With HSE06, we obtain for MgCo2O3 (Cmmm) (remark: doubtful) a calculated band gap of 0.9 eV.

With DD-PBE0, we obtain for SrAg2SeTe (P3m1) (+3% biaxial strain in the (10-10) plane, other dimensions held) a calculated smallest direct gap of 0.987 eV.

With r2SCAN, we obtain for PbSiGe2 (Pmm2) (+1.5% biaxial strain in the (001) plane) a calculated band gap of 0.0 eV.

Calculations on AgZn5 (Cmmm) with PBEsol yield a density of states within about 0.2 eV of the Fermi level of 0.286 states/eV per atom.

Calculations on SeO2 (P212121) (+2.4% shear strain between [100] and [001]) with SCAN yield a mean electron effective mass of 1.29 m_e.

With LDA, we obtain for Ge5S3Se2 (Immm) (remark: doubtful: it includes the strain energy of another functional's geometry) a formation energy of -0.3 eV/atom.

Calculations on Sr2Zn4Ga3Sn (P-4m2) with PBEsol yield a density of states within about 0.2 eV of the Fermi level of 0.346 states/eV per atom.

Calculations on NiAg5In4 (C2/m) with HSE06 yield a density of states within about 0.2 eV of the Fermi level of 0.356 states/eV per atom.

Calculations on ScBi2S4 (R-3m) with r2SCAN+rVV10 yield a density of states within about 0.2 eV of the Fermi level of 0.393 states/eV per atom.

With HSE12s, we obtain for Ti3VMo4Pd4 (I4mm) a density of states within about 0.4 eV of the Fermi level of 0.496 states/eV per atom.

Calculations on K2SeF2Cl4 (I4/mmm) with MN15-L yield a calculated band gap of 2.7 eV.

With PBEsol, we obtain for Ba2SeH2 (I4/mmm) (+1.6% uniaxial strain along [100]) an energy relative to the unstrained cell of 1.207 meV/atom and a uniaxial stress, positive in tension of 1.121 GPa.

Calculations on La2NiO4 (I4/mmm) with PBEsol (remark: not the ground state) yield a net magnetic moment of 0.1 μB/atom.

Calculations on RuNi2Si2 (I4/mmm) with PBEsol yield a density of states within about 0.2 eV of the Fermi level of 0.449 states/eV per atom.

Calculations on NbRu4Al (F-43m) with LDA yield a calculated band gap of 0.0 eV.

With HSE06, we obtain for Pt2NiSi3 (R3m) (-1% biaxial strain in the (11-20) plane) a volume of 15 Å³/atom.

Calculations on Ba5Hf4O13 (I4/mmm) (+2% uniaxial strain along [001]) with CHGNet 0.3.0 (machine-learned potential) yield an energy relative to the unstrained cell of 3.280 meV/atom and a uniaxial stress, positive in tension of 3.241 GPa.

Calculations on MnFe6Al5 (Cmmm) with PBEsol (remark: doubtful) yield a spin polarisation near the Fermi level of -18.99 %.

Calculations on Sc6CrIr5 (Immm) (at 6 GPa) with r2SCAN yield a longest distance from Ir to its first shell of neighbours of 2.785 Å and a change in volume of -3.434 %.

With SOGGA, we obtain for CaNiGe2 (Cmcm) a density of states within about 0.2 eV of the Fermi level of 0.432 states/eV per atom.

Calculations on Ni3Si (Fm-3m) (on the lattice of Mn3Si) with HSE06 yield a density of states within about 0.2 eV of the Fermi level of 0.453 states/eV per atom and a largest spin moment on one atom of 0.046 μB.

Calculations on Pb3Sn3S4Se2 (C2/m) with mBEEF (remark: doubtful: it includes the strain energy of another functional's geometry) yield a formation energy of -0.4 eV/atom.

With GFN1-xTB (tight binding), we obtain for TaSi3C4 (Amm2) a volume of 12 Å³/atom.

Calculations on Ti5Ru3 (Im-3m) with PET-OMat-S (machine-learned potential) yield a lowest optical phonon at the zone centre (negative if imaginary) of 155.1 cm⁻¹.